Calculated properties

At the ωB97M-V/SMD//B3LYP-D4 level, the third transition state in the aqueous cleavage of the Si-N bond of Si(NH2)3-NHSiF3 (a cluster model of silicon nitride) by HF with H3O⁺ (3 further explicit waters, etchant at 1 mol/L, its parts already together, associative path; at this point: Si-O forms) shows a WBI of the Si–N bond to the leaving group of 0.67, an IAO partial charge of the central Si of 1.79 e, a q_IAO(leaving N) of -1.23 e and a Si-O WBO (bond being formed) of 0.09. According to r2SCAN+rVV10, Zn_5/NiAl(110) (clean surface) (most favorable adsorption geometry found, cluster unreacted with the surface) (remark: this method missed its lab check; the flat form isn't level) has a binding energy per atom relative to isolated adatoms (positive = bound) of 0.14 eV, an energy per metal atom referenced to the bulk phase of the metal of 0.03 eV, an energy released per atom on forming the adsorbed cluster from free gas-phase atoms (positive if exothermic) of 1.66 eV and an energy to split into supported clusters of 3 and 2 atoms of 0.48 eV. According to G0W0@ωB97X-D3(BJ)//ωB97X-D3(BJ), gaseous WO2(OMe)2 (name: dimethoxodioxotungsten) (remark: not checked against measurements) has an ionisation energy of occupied level 7, counted from the highest, degenerate levels grouped of 13.8 eV, an ionisation energy of occupied level 8, counted from the highest, degenerate levels grouped of 16.3 eV, an ionisation energy of occupied level 9, counted from the highest, degenerate levels grouped of 16.3 eV, an ionisation energy of occupied level 10, counted from the highest, degenerate levels grouped of 16.3 eV, an ionisation energy of occupied level 11, counted from the highest, degenerate levels grouped of 16.9 eV and an ionisation energy of occupied level 12, counted from the highest, degenerate levels grouped of 22.9 eV. According to ωB97X-D3(BJ), the gas-phase ligand-exchange reaction MoO2I2 + BCl3 → MoO2ClI + BCl2I has an entropy of reaction at 298 K and 1 bar of 17.9 J/(mol K) and a change in zero-point energy on reaction of -0.7 kJ mol⁻¹. At the LAK on r2SCAN+rVV10 geometries level, nitrogen-doped 2H-WSe2 (P63/mmc) at a doping level of 3.2×10²⁰ atoms/cm³ (1% Se-site substitution) (layered crystal in bulk form, neutral dopant superlattice, r2SCAN+rVV10 cell parameters of the undoped host, SOC excluded) (remark: not checked against measurements; its carriers are neither clearly free nor bound) shows a height of the conduction valley at 0.25 of the K-to-H distance above the conduction band minimum in the pristine host of 0.261 eV, a Δ(E_valley − E_CBM) on doping for the conduction valley at fraction 0.25 from K toward H of -0.027 eV and an E_VBM − E_v(K) in the undoped host of 0.222 eV. According to LC-ωPBE-D3(BJ)/SMD//B3LYP-D4, aqueous Si–C bond cleavage in the low-k SiCOH model cluster Si(OSiH3)(OH)2–CH3 by H2O with the assistance of ethylenediamine (3 additional explicit water molecules, 1 M etchant, associative mechanism) (remark: this method missed its lab check) has an overall free-energy barrier ΔG‡ (25 °C, largest climb from the reactants or any earlier minimum) of 154.6 kJ mol⁻¹ and a log10 of the Eyring rate constant per bond (s⁻¹) at 25 °C and 1 M etchant of -14.3. According to DFT-r2SCAN, the 9 O atoms (those within 4 Å of the defect) at an O vacancy (charge +2; the missing O was bonded to 2 Ga; nearest metals Ga at 2.7 Å, Ga at 2.7 Å, Ga at 2.9 Å, Ga at 2.9 Å and Ga at 3.4 Å) in a-In-Ga-O (cation ratio In:Ga = 1:5) (remark: not checked against measurements; a learned potential made the glass; includes a lasting rearrangement of the glass; without the cell's charged background, about 0.2 eV higher per unit of positive charge) has a mean O 1s ΔBE (initial state, same atoms, defective minus defect-free) of -0.39 eV. At the DFT-HSE06 level, the Al-H pair (Al_{Ti}–H_{i}) in rutile titanium dioxide in P42/mnm (charge -1, spin 1/2, about C1 symmetry, nucleus: O with 3 Ti at 1.87 to 2.03 Å, 2.03 Å from the atom with the most spin, the lower in isotropic coupling's size of 2 such) (remark: the sign means little, as η is near 1) shows a ¹⁷O NQCC of 1.37 MHz and a quadrupolar asymmetry parameter η_Q of 0.91. At the transition-state theory on RPBE with r2SCAN+rVV10's prefactor level, one adsorbed Pt atom on an Ta(100) substrate (remark: the same calculation in r2SCAN+rVV10 missed its lab check on barriers; the prefactor is assumed, and may be tenfold off) shows a rate per path of the adatom exchange mechanism with a surface-layer atom at 25 °C of 5.1e-22 s⁻¹, a rate per path of the adatom exchange mechanism with a surface-layer atom at 100 °C of 2.9e-15 s⁻¹, a rate per path of the adatom exchange mechanism with a surface-layer atom at 250 °C of 1.4e-07 s⁻¹ and a rate per path of the adatom exchange mechanism with a surface-layer atom at 400 °C of 0.0026 s⁻¹. According to harmonic transition-state theory on RPBE//rev-vdW-DF2, SiHCl3* → SiCl3* + H* on Co/Si-terminated CoSi(100) with 1.9 (EtCp) per nm² already adsorbed (simulation cell of 1.56 nm² in the surface plane) (remark: any barrier to entering the layer is left out; may be too fast, as any rise to the separated fragments isn't counted) has a log10 of the probability of reaction per impinging gas molecule at 300 °C, provided the layer does not block it of -13.9. According to a mean-field microkinetic model on optB88-vdW//rev-vdW-DF2 (worse than guessing on published processes), thermal ALD of Ni on Ni(111) from Ni(CH2CHCH2)Cp, then O2, then H2 (doses: 10 Pa for 2 s then 100 Pa for 10 s then 100 Pa for 10 s, with 5 s purges) (remark: this model missed its lab check; the model has no sink for the precursor's carbon, so any that stays limits growth; self-limited growth, with solid C favoured) has a net Ni loading per cycle at T = 100 °C of 1.1 atoms/nm² and a net Ni loading per cycle at T = 200 °C of 1.6 atoms/nm². At the PBEsol on HSE06 geometries level, interstitial W in alpha-Al2O3 in R-3c (charge +2, spin 1, about S6 symmetry, nucleus: Al with 6 O at 1.81 to 2.00 Å, 2.89 Å from the atom with the most spin, mean of 6 alike) shows a ²⁷Al C_Q of -2.69 MHz and a site spin magnetisation (Voronoi-cell integration) of 0.007 electrons. At the r2SCAN+rVV10 level, the band of the rock of CH3 bonded to C (mixed with the rock of CH2 bonded to C and N; the lower in wavenumber of 2 such; one mode per cell) at the reacting site after the step O-H* + Hf(NEtMe)4 → O-Hf(NEtMe)3* + HNEtMe on fully passivated Ge(100)-2×1 with one OH on each dimer atom along one side of the row and one H on each along the other (lateral cell size 1.3 nm²) (remark: not checked against measurements; the product may have lower forms) shows an infrared intensity I_⊥ (per cell, field perpendicular to the surface plane) of 0.0 km/mol. According to RPBE on rescaled r2SCAN geometries, the O-S pair (O off-centre on a vacant Ir site and S off-centre on a vacant Ir site) in Ir in Fm-3m (108-site supercell) (remark: the same calculation in r2SCAN missed its lab check on indium's pairs in Cu and Ag; may include binding to the vacancies beside the guests; the two sharing one site, which wasn't tried, may be lower) has a binding energy of the lowest-energy configuration found (positive = attractive) of 0.878 eV. According to DFT-HSE06, the Al–vacancy pair (Al_{Si}–Va_{Si}) in diamond cubic silicon in Fd-3m (charge-state-specific ground-state geometry) has an algebraically smallest eigenvalue of P_ij, the elastic dipole tensor, in the 0 charge state (positive if the crystal expands) of -18.5 eV, a middle principal value of the elastic dipole tensor P_ij at q = 0 (positive = expands the crystal) of -9.2 eV and a maximum eigenvalue of the elastic dipole tensor P_ij for q = 0 (positive = expansive) of -3.3 eV. At the DD-RSH-CAM level, a Pd dopant on a Mg site in ordered Mg0.5Zn0.5O in Pmc21 (ordered phase of the alloy) (remark: less sure for a partly filled d or f shell; the host's gap may be too wide) shows a (+1/0) defect level above the top of the valence band of 2.62 eV, a (+1/0) defect level below the bottom of the conduction band of 3.11 eV, a (0/-1) defect level above the top of the valence band of 4.54 eV and a (0/-1) defect level below the bottom of the conduction band of 1.19 eV. According to DD-PBE0, interstitial H in amorphous Ga-Sn-O with an Ga/Sn atomic ratio of 1/1 (12 sampled electron trap sites, E_F at the CBM) (remark: a learned potential made the glass; not checked against measurements) has a fraction of sites where charge state +1 has the lowest formation energy of 75 % and a fraction of sites where charge state -1 has the lowest formation energy of 25 %. According to r2SCAN+rVV10, an isolated slab with 6 metal-atom layers built from bulk ferroelectric Pca21 Hf0.5Zr0.5O2 in the (111) orientation (polar axis c, Hf and Zr in alternate planes, with 1 × (OH⁻ added on the positive face and H⁺ added on the negative face), doped with 1 Sr for Hf and 1 O vacancy per 45 Å² cell, dopants in the middle layers) (remark: not checked against measurements; the doped film is only metastable) has an average ECN of Sr of 7.8, a mean strontium bond length ⟨d⟩ of 2.452 angstrom, an avg. Sr partial charge (Bader) of 1.59 e, a minimum Sr–oxygen vacancy separation of 4.12 angstrom and a mean change in the vectors of bonds distant from the dopant sites of 0.14 angstrom. At the LAK on r2SCAN geometries level, a Ga atom (bonded to 5 O; 2.57 Å from the defect) at an O vacancy (charge 0; the missing O was bonded to 1 In, 1 Ga and 2 Zn; nearest metals In at 1.7 Å, Zn at 1.9 Å, Zn at 2.2 Å, Ga at 2.6 Å and In at 3.6 Å) in amorphous In-Ga-Zn-O (In:Ga:Zn = 3:2:1) (remark: such values missed their lab check; a learned potential made the glass; includes a lasting rearrangement of the glass) shows a C_Q(⁷¹Ga) of -16.1 MHz. At the r2SCAN+rVV10 + SOC level, C substituting for S in an isolated 2H-MoS2 monolayer biaxially compressed by 2% (remark: such values missed their lab check) shows a (0/-1) defect level above the top of the valence band of 1.13 eV, a (0/-1) defect level below the bottom of the conduction band of 0.79 eV, an ε(0/-1) vs. vacuum of -4.90 eV, a (-1/-2) defect level above the top of the valence band of 2.51 eV, a (-1/-2) defect level below the bottom of the conduction band of -0.58 eV and an ε(-1/-2) vs. vacuum of -3.52 eV. According to ωB97X-D3(BJ), the transition state of the gas-phase protolysis WHCp2I + HI → WCp2I2 + H2 (singlet PES) has a r(W–H) for the bond being broken of 2.59 angstrom, a Mayer bond order (MBO) of the W–H bond being broken of 0.15, a r(H–I) for the bond being broken of 2.63 angstrom, a Mayer bond order (MBO) of the H–I bond being broken of 0.00, a forming W–I bond length of 3.61 angstrom and a Mayer bond order of the incipient W···I bond of 0.48. According to r2SCAN molecular dynamics, one impact of a neutral 50 eV Xe atom on clean monoclinic HfO2(-111) surface (normal incidence, impact line 0.80 Å from an O atom 1.2 Å below the top and 1.59 Å from a Hf atom 1.2 Å below the top, slab at 0 K) (remark: one trajectory, not a mean) has a maximum depth d_max of Xe below the topmost host atom (negative above it) of 2.11 angstrom, a projectile–Hf distance of closest approach of 1.95 angstrom, a projectile–O distance of closest approach of 1.89 angstrom, a max. recoil energy (target O atoms) of 6.90 eV and a max. recoil energy (target Hf atoms) of 10.02 eV. At the r2SCAN+rVV10 level, ZrO2:Sn (6.25 cat%) in the monoclinic P21/c phase (in-plane lattice fixed to the polar phase's (111) plane at +2% biaxial strain, most stable orientation of this phase, one Zr30Sn2O64 special quasirandom structure) shows a mean atomic charge of Sn from Bader analysis of 2.60 e, a mean atomic charge of Zr from Bader analysis of 2.68 e and a mean atomic charge of O from Bader analysis of -1.34 e. At the DFT-PBEsol level, anatase TiO2 with 1 Zn for Ti and 2 Sb for Ti in 16 formula units (lowest arrangement found, stress-free, space group C2, the ideal anatase cell's axes a ≤ b) (remark: not checked against measurements; includes local shifts around the defects) shows a mean Ti polar displacement ⟨u_a⟩ of 0.011 angstrom, an average polar shift of Ti in the b direction of 0.011 angstrom, an average polar displacement of Ti along c of 0.000 angstrom and a formal-charge ionic polarization of 1.8 μC/cm2. At the RPBE ΔSCF on r2SCAN+rVV10 geometries level, an N atom (bonded to 2 C and Ti, and to Mo of the surface; one of 2 alike) of intact adsorbed Ti(NMe2)4 on Mo(110), with half a layer of O in threefold hollows (2×1) (coverage 0.89 per nm²) (remark: not checked against measurements; at best metastable, as a reacted form is lower) shows a N 1s BE shift vs. N bonded to 2 C and Ti in Ti(NMe2)4(g) (adsorbate-free surface WF added) of 0.00 eV. At the DFT-PBEsol level, the Ni-vacancy pair (Ni_{Be}–Va_{Be}) in α-beryllium oxide (ground-state configuration along the migration path) (remark: a rival form or path lies close; not checked against measurements) shows a charge-state -2 relaxation volume, Fermi level pinned to the valence band edge of 11.2 Å³ and a relaxation volume ΔV_rel of the -2 charge state, Fermi energy at the conduction band edge of -4.2 Å³. At the PBE0-D3(BJ)//ωB97X-D3(BJ) level, the reactant complex of the gas-phase ligand exchange Cu(dmap)2 + Zn(C2H5)2 → Cu(C2H5)(dmap) + Zn(C2H5)(dmap) (doublet; dmap: 1-dimethylamino-2-propoxide) (remark: not checked against measurements) shows an enthalpy relative to the separated reactants at 298 K of -64.8 kJ mol⁻¹. At the LC-ωPBE-D3(BJ)/SMD//B3LYP-D4 level, H3O⁺-mediated Sn–O bond hydrolysis in Sn(OH)3–OSn(OH)3 (SnO2 cluster model) in aqueous solution (extra explicit H2O: 4, etchant: 1 mol/L, reaction type: hydrolysis) (remark: this method missed its lab check; includes the metal's uptake of water; the metal may hold too few waters; forms with a further bridge, which can be much lower, were left out) shows a G_rel of the reactant complex (RC) at 25 °C, with the infinitely separated reactants set to zero of -101.8 kJ mol⁻¹, a Gibbs energy of the transition state relative to the separated reactants (Sn-O breaks and 2 H transfers, 25 °C) of -54.5 kJ/mol and a Gibbs free energy of the product complex relative to the separated reactants at 25 °C of -89.9 kJ mol⁻¹. At the r2SCAN+rVV10 level, La-doped t-Hf0.5Zr0.5O2 (P42/nmc) with 6.25% cation substitution, 1.56% charge-compensating and 1.56% uncompensated O vacancies per O site (fully relaxed Hf15Zr15La2O62 supercell, one special quasi-random structure) (remark: the tetragonal cell is distorted, and is tetragonal only on average) shows a unit-cell volume per cation site of 33.86 Å³. According to DD-PBE0 on HSE06 geometries, the Fe-In pair (Fe_{Ga}–In_{Ga}) in hexagonal gallium nitride (charge +1, spin 2, about Cs symmetry, nucleus: In with 4 N at 2.09 to 2.16 Å, part of the defect, 3.2 Å from the atom with the most spin) has a ¹¹⁵In nuclear quadrupole coupling constant of 146 MHz and a site spin magnetisation (Voronoi-cell integration) of 0.004 electrons. At the DD-PBE0 on HSE06 geometries level, the S-vacancy pair (S_{As}–Va_{Ga}) in zinc-blende gallium arsenide in F-43m (charge 0, spin 1, about Cs symmetry, nucleus: As with 4 Ga at 2.45 to 2.48 Å, 4.11 Å from the atom with the most spin, mean of 2 alike) (remark: the ground state is unsure; the isotropic part lacks core polarization) shows a Fermi contact hyperfine constant of ⁷⁵As of 11.0 MHz and a ⁷⁵As anisotropic hyperfine constant b (A∥ = a + 2b) of 7.89 MHz. At the RPBE level, In6 cluster on Pt(111) (unreacted adsorbed state) (remark: the same calculation in r2SCAN+rVV10 missed its lab check; a larger cell may hold a lower, longer shape) shows a total energy difference, heaped or upright configuration minus flat-lying configuration of 1.08 eV.